Relaxed structures from a DFT study of atomic Nb adsorbed on Si-terminated NbSi2(10-12) precovered with 9.8 Si per nm²

They can include metastable forms and reference structures, such as a clean host or a free molecule. Learned potentials proposed many of the starting structures, and made any amorphous part.

A slab (Nb28Si75), relaxed in rev-vdW-DF2 with the first 45 atoms held:
103
Lattice="14.3393 0 0 -4.658 10.7008 0 0 0 22.5" pbc="T T F"
Si 10.837 1.617 6
Si 6.56 2.243 6.037
Si -0.275 5.184 6
Si 9.787 5.81 6.037
Si 2.952 8.751 6
Si -1.325 9.377 6.037
Si 13.782 0.504 6.487
Si 2.67 4.071 6.487
Si 5.897 7.638 6.487
Nb 8.364 0.541 6.881
Si 4.105 1.081 6.863
Nb 11.592 4.108 6.881
Si 7.332 4.648 6.863
Nb 0.479 7.674 6.881
Si 10.559 8.215 6.863
Nb 0.284 2.986 7.313
Nb 3.511 6.553 7.313
Nb 6.738 10.12 7.313
Nb 1.702 0.082 7.744
Nb 4.929 3.648 7.744
Nb 8.156 7.215 7.744
Si 9.119 3.031 7.763
Si -1.993 6.598 7.763
Si 1.234 10.165 7.763
Si 12.238 1.901 8.138
Si 1.126 5.468 8.138
Si 4.353 9.035 8.138
Si 6.803 2.023 8.588
Si 2.526 2.649 8.626
Si 10.03 5.59 8.588
Si 5.753 6.216 8.626
Si -1.082 9.157 8.588
Si 8.981 9.783 8.626
Si 9.748 0.911 9.076
Si -1.364 4.478 9.076
Si 1.863 8.045 9.076
Nb 4.331 0.947 9.47
Si 0.071 1.487 9.451
Nb 7.558 4.514 9.47
Si 3.298 5.054 9.451
Nb 10.785 8.081 9.47
Si 6.525 8.621 9.451
Nb 10.589 3.393 9.901
Nb -0.523 6.96 9.901
Nb 2.704 10.526 9.901
Nb 12.007 0.483 10.331
Si 5.068 3.442 10.303
Si 8.317 7.016 10.313
Si -2.829 10.555 10.31
Nb 0.882 4.055 10.36
Nb 4.116 7.634 10.352
Si 8.215 2.281 10.705
Si 11.475 5.843 10.72
Si 0.293 9.423 10.692
Si 6.007 6.006 11.127
Si 2.731 2.413 11.184
Si 1.711 6.616 11.207
Si 9.245 9.577 11.15
Si 4.958 10.162 11.204
Si 12.836 3.064 11.272
Si 5.74 1.347 11.635
Si 8.961 4.887 11.609
Si -2.124 8.412 11.66
Si 10.369 1.846 12.007
Si 2.469 8.991 11.967
Nb 0.284 1.337 12.099
Nb 3.576 4.951 12.124
Nb 6.809 8.496 12.055
Si -0.679 5.453 12.201
Nb 3.366 0.195 12.356
Nb 6.508 3.803 12.403
Nb 9.817 7.373 12.432
Nb 7.982 0.826 12.901
Nb 11.095 4.457 12.916
Nb 0.1 8.069 12.945
Si 12.191 0.335 12.979
Si 1.316 3.714 12.957
Si 4.266 7.398 12.974
Si 4.158 2.647 13.221
Si 7.375 6.221 13.233
Si -3.551 9.765 13.308
Si 8.746 3.316 13.516
Si 1.6 5.949 13.631
Si 0.932 10.548 13.585
Si -2.212 6.739 13.691
Si 5.432 10.033 13.773
Si 12.798 2.758 13.887
Si 8.401 8.638 14.303
Si 5.133 5.153 14.358
Si 2.828 8.954 14.427
Nb 10.441 1.752 14.566
Si 9.371 6.112 14.637
Si 13.935 0.313 14.68
Si 6.023 7.786 14.726
Si -1.513 9.743 14.694
Si 0.552 2.554 14.937
Si 6.893 3.692 15.142
Si 3.952 1.286 15.19
Si 6.455 1.369 15.293
Si 1.349 7.321 15.476
Si -1.039 7.641 15.541
Si 8.47 0.19 15.61
Si 9.363 4.014 15.755

A slab (Nb28Si75), relaxed in rev-vdW-DF2 with the first 45 atoms held:
103
Lattice="14.3393 0 0 -4.658 10.7008 0 0 0 22.5" pbc="T T F"
Si 10.837 1.617 6
Si 6.56 2.243 6.037
Si -0.275 5.184 6
Si 9.787 5.81 6.037
Si 2.952 8.751 6
Si -1.325 9.377 6.037
Si 13.782 0.504 6.487
Si 2.67 4.071 6.487
Si 5.897 7.638 6.487
Nb 8.364 0.541 6.881
Si 4.105 1.081 6.863
Nb 11.592 4.108 6.881
Si 7.332 4.648 6.863
Nb 0.479 7.674 6.881
Si 10.559 8.215 6.863
Nb 0.284 2.986 7.313
Nb 3.511 6.553 7.313
Nb 6.738 10.12 7.313
Nb 1.702 0.082 7.744
Nb 4.929 3.648 7.744
Nb 8.156 7.215 7.744
Si 9.119 3.031 7.763
Si -1.993 6.598 7.763
Si 1.234 10.165 7.763
Si 12.238 1.901 8.138
Si 1.126 5.468 8.138
Si 4.353 9.035 8.138
Si 6.803 2.023 8.588
Si 2.526 2.649 8.626
Si 10.03 5.59 8.588
Si 5.753 6.216 8.626
Si -1.082 9.157 8.588
Si 8.981 9.783 8.626
Si 9.748 0.911 9.076
Si -1.364 4.478 9.076
Si 1.863 8.045 9.076
Nb 4.331 0.947 9.47
Si 0.071 1.487 9.451
Nb 7.558 4.514 9.47
Si 3.298 5.054 9.451
Nb 10.785 8.081 9.47
Si 6.525 8.621 9.451
Nb 10.589 3.393 9.901
Nb -0.523 6.96 9.901
Nb 2.704 10.526 9.901
Si 5.072 3.451 10.307
Si 8.294 7.01 10.313
Si -2.821 10.555 10.307
Nb 12.006 0.485 10.368
Nb 0.89 4.061 10.387
Nb 4.105 7.631 10.371
Si 8.233 2.289 10.663
Si 11.425 5.843 10.7
Si 0.317 9.406 10.712
Si 2.771 2.402 11.109
Si 4.946 10.145 11.148
Si 12.862 3.074 11.214
Si 6.003 6.01 11.157
Si 1.727 6.627 11.214
Si 9.218 9.57 11.161
Si 5.747 1.345 11.593
Si 8.945 4.894 11.617
Si -2.106 8.403 11.629
Si 2.497 9.017 12.021
Nb 0.265 1.357 12.106
Si 10.41 1.873 12.112
Nb 6.765 8.504 12.102
Nb 3.581 4.935 12.156
Si -0.764 5.468 12.157
Nb 3.391 0.203 12.355
Nb 6.558 3.775 12.371
Nb 9.785 7.372 12.425
Nb 7.935 0.863 12.812
Nb 11.083 4.47 12.915
Si 4.244 7.418 13.036
Nb 0.084 8.048 12.997
Si 12.242 0.299 13.114
Si 1.683 3.35 13.111
Si 4.242 2.607 13.246
Si -3.533 9.772 13.153
Si 7.426 6.171 13.272
Si 8.869 3.194 13.478
Si 1.317 5.688 13.495
Si 5.324 10.316 13.64
Si 1 10.481 13.554
Si 12.819 2.818 13.723
Si -2.337 6.795 13.704
Si 5.31 5.108 14.336
Si 8.184 8.558 14.295
Si 2.398 8.454 14.511
Si -1.585 9.764 14.648
Si 14.084 0.174 14.782
Si 9.569 6.16 14.779
Si 5.958 7.557 14.811
Si 0.445 2.493 14.96
Si 7.068 3.566 15.07
Si 4.094 1.221 15.205
Si 6.684 1.228 15.209
Nb 10.488 8.501 15.336
Si 3.694 10.244 15.482
Si 9.623 3.952 15.644
Si 1.063 6.781 15.554
Si -1.196 7.649 15.577

A slab (Nb27Si75), relaxed in rev-vdW-DF2 with the first 45 atoms held:
102
Lattice="14.3393 0 0 -4.658 10.7008 0 0 0 22.5" pbc="T T F"
Si 10.837 1.617 6
Si 6.56 2.243 6.037
Si -0.275 5.184 6
Si 9.787 5.81 6.037
Si 2.952 8.751 6
Si -1.325 9.377 6.037
Si 13.782 0.504 6.487
Si 2.67 4.071 6.487
Si 5.897 7.638 6.487
Nb 8.364 0.541 6.881
Si 4.105 1.081 6.863
Nb 11.592 4.108 6.881
Si 7.332 4.648 6.863
Nb 0.479 7.674 6.881
Si 10.559 8.215 6.863
Nb 0.284 2.986 7.313
Nb 3.511 6.553 7.313
Nb 6.738 10.12 7.313
Nb 1.702 0.082 7.744
Nb 4.929 3.648 7.744
Nb 8.156 7.215 7.744
Si 9.119 3.031 7.763
Si -1.993 6.598 7.763
Si 1.234 10.165 7.763
Si 12.238 1.901 8.138
Si 1.126 5.468 8.138
Si 4.353 9.035 8.138
Si 6.803 2.023 8.588
Si 2.526 2.649 8.626
Si 10.03 5.59 8.588
Si 5.753 6.216 8.626
Si -1.082 9.157 8.588
Si 8.981 9.783 8.626
Si 9.748 0.911 9.076
Si -1.364 4.478 9.076
Si 1.863 8.045 9.076
Nb 4.331 0.947 9.47
Si 0.071 1.487 9.451
Nb 7.558 4.514 9.47
Si 3.298 5.054 9.451
Nb 10.785 8.081 9.47
Si 6.525 8.621 9.451
Nb 10.589 3.393 9.901
Nb -0.523 6.96 9.901
Nb 2.704 10.526 9.901
Nb 12.002 0.489 10.344
Si 5.067 3.443 10.307
Si 8.297 7.013 10.318
Si -2.826 10.548 10.316
Nb 0.891 4.06 10.391
Nb 4.11 7.63 10.36
Si 8.227 2.286 10.675
Si 11.433 5.848 10.7
Si 0.297 9.413 10.71
Si 2.772 2.404 11.106
Si 5.993 5.995 11.132
Si 9.232 9.577 11.147
Si 12.865 3.076 11.229
Si 1.725 6.621 11.214
Si 4.947 10.144 11.157
Si 5.747 1.335 11.601
Si 8.946 4.878 11.617
Si -2.119 8.412 11.662
Si 2.495 9.001 11.994
Nb 0.269 1.339 12.109
Si 10.407 1.89 12.135
Nb 3.579 4.921 12.144
Si -0.769 5.481 12.146
Nb 6.771 8.505 12.105
Nb 3.363 0.202 12.367
Nb 6.542 3.775 12.375
Nb 9.801 7.379 12.408
Nb 7.94 0.867 12.837
Nb 11.087 4.477 12.902
Si 12.172 0.323 12.999
Si 4.264 7.413 13.005
Nb 0.102 8.046 12.971
Si 1.685 3.319 13.124
Si 4.243 2.6 13.25
Si 7.325 6.178 13.233
Si -3.553 9.756 13.304
Si 8.864 3.233 13.516
Si 1.312 5.645 13.48
Si 0.967 10.505 13.564
Si 12.845 2.854 13.744
Si -2.272 6.754 13.7
Si 5.331 10.271 13.652
Si 8.362 8.569 14.33
Si 5.243 5.121 14.351
Si 2.486 8.547 14.459
Si 9.323 6.167 14.628
Si 13.907 0.221 14.687
Si -1.471 9.738 14.693
Si 6.019 7.644 14.786
Si 0.43 2.462 15.009
Si 7.02 3.592 15.08
Si 4.119 1.222 15.239
Si 6.684 1.248 15.217
Si 1.14 6.878 15.454
Si -1.129 7.607 15.545
Si 3.74 10.293 15.53
Si 9.534 4.088 15.721
